Simulation summary

crystal, space group, case, theory, result, experimental value
KTaMoO6, No. 146, -, r2SCAN, calculated density 4.54 g/cm³; E_compound − E_competing phases 83 meV/atom; cohesive energy (E_coh) 6.00 eV/atom, -
NaCo2(SeO4)2(OH)2, P-1, -, r2SCAN+U, calculated density 4.01 g/cm³; E_compound − E_competing phases 25 meV/atom, -
pyrophanite (MnTiO3), R-3, -, r2SCAN+rVV10, calculated density 4.70 g/cm³; E_compound − E_competing phases -45 meV/atom; cohesive energy (E_coh) 6.26 eV/atom, density 4.54 g/cm³ (298 K)
NaNi2P, No. 194, -, r2SCAN, calculated density 4.44 g/cm³; E_compound − E_competing phases 101 meV/atom; cohesive energy (E_coh) 3.79 eV/atom; DOS at the Fermi level 0.55 per eV per atom, -
KCu2F7, No. 139, -, r2SCAN, calculated density 4.32 g/cm³; cohesive energy (E_coh) 3.30 eV/atom, -
PdSe2Cl6, No. 15, -, r2SCAN+rVV10, calculated density 3.35 g/cm³; E_compound − E_competing phases 9 meV/atom; cohesive energy (E_coh) 2.50 eV/atom, -
Cr3O8, No. 58, -, r2SCAN, calculated density 3.08 g/cm³; E_compound − E_competing phases 37 meV/atom; cohesive energy (E_coh) 4.81 eV/atom, -
RbAgF2, No. 205, -, r2SCAN, calculated density 4.70 g/cm³; E_compound − E_competing phases 106 meV/atom; cohesive energy (E_coh) 3.27 eV/atom, -
cubic perovskite CsHgF3, No. 221, -, r2SCAN, calculated density 6.72 g/cm³; E_compound − E_competing phases -15 meV/atom; cohesive energy (E_coh) 2.96 eV/atom, -
KAgCrF6, No. 10, -, r2SCAN+U, calculated density 3.72 g/cm³; E_compound − E_competing phases 50 meV/atom, -
NaH, No. 216, -, r2SCAN, calculated density 1.14 g/cm³; E_compound − E_competing phases 69 meV/atom; cohesive energy (E_coh) 1.93 eV/atom, "NaH (Fm-3m): density 1.36 g/cm³ (298 K), cohesive energy 91.8 kcal/mol (298 K)"
CsAuI2, No. 205, no spin, PBE, calculated density 4.29 g/cm³; cohesive energy (E_coh) 2.46 eV/atom, -
SrTaF7, No. 63, -, r2SCAN, calculated density 3.79 g/cm³; E_compound − E_competing phases 63 meV/atom; cohesive energy (E_coh) 5.53 eV/atom, -
La2O2Te, No. 139, no spin, r2SCAN, calculated density 6.47 g/cm³; cohesive energy (E_coh) 6.47 eV/atom, -
FePt2Ag, No. 123, -, r2SCAN, calculated density 15.27 g/cm³; E_compound − E_competing phases 120 meV/atom; cohesive energy (E_coh) 4.84 eV/atom; DOS at the Fermi level 0.44 per eV per atom, -
Ti5Sn2S12, P2/m, -, r2SCAN+rVV10, calculated density 3.53 g/cm³; cohesive energy (E_coh) 4.87 eV/atom, -
betaII-Li3VO4, -, -, r2SCAN+rVV10, calculated density 2.73 g/cm³; E_compound − E_competing phases -151 meV/atom; cohesive energy (E_coh) 5.22 eV/atom, -
YAg2In, No. 225, -, r2SCAN, calculated density 8.29 g/cm³; E_compound − E_competing phases -25 meV/atom; cohesive energy (E_coh) 3.47 eV/atom; DOS at the Fermi level 0.34 per eV per atom, -
TlTe, No. 140, -, r2SCAN+rVV10, calculated density 8.38 g/cm³; E_compound − E_competing phases 14 meV/atom; cohesive energy (E_coh) 2.69 eV/atom; DOS at the Fermi level 0.05 per eV per atom, "TlTe (tetragonal, I4/mcm): density 8.42 g/cm³"
Hg3(AsF6)2, C2/m, -, r2SCAN+D4, calculated density 5.87 g/cm³; E_compound − E_competing phases 8 meV/atom, -
CsPSe4, No. 12, -, r2SCAN+rVV10, calculated density 3.30 g/cm³; E_compound − E_competing phases 55 meV/atom; cohesive energy (E_coh) 3.04 eV/atom, -
Na2SnS3, C2/m, -, PBEsol, calculated density 3.42 g/cm³, "Na2SnS3 (α (low-temperature), monoclinic, C2/c): density 3.39 g/cm³ (experimental density)"
EuB2O3F2, P63cm, -, r2SCAN+rVV10, calculated density 5.55 g/cm³; cohesive energy (E_coh) 6.35 eV/atom, -
SrCl3, No. 166, -, PBE, calculated density 3.22 g/cm³; E_compound − E_competing phases 349 meV/atom; cohesive energy (E_coh) 3.03 eV/atom; DOS at the Fermi level 0.42 per eV per atom, -